Q: What does PET-OMAD-S+D3(BJ) (machine-learned potential) give for HfZr3O8 in Amm2 (+0.75% biaxial strain in the (001) plane)?
A: The energy relative to the unstrained cell is 2.116 meV/atom and the mean in-plane stress, positive in tension is 4.133 GPa.

Task: estimate the DFT-PBEsol result for gamma-Zn3P2O8 in #14 (+4.5% shear strain between [001] and [010]).
Answer: energy relative to the unstrained cell 2.448 meV/atom and shear stress 1.441 GPa

Q: What does DFT-PBE give for ordered Cd0.5Hg0.5S0.5Te0.5 in #156 (-0.8% biaxial strain in the (0001) plane)?
A: The lowest optical phonon at the zone centre (negative if imaginary) is 20.76 cm⁻¹.

Task: estimate the DFT-PBEsol result for InGa2N3 in #156.
Answer: density 6.454 g/cm³ and mean distance to the nearest neighbour 1.969 Å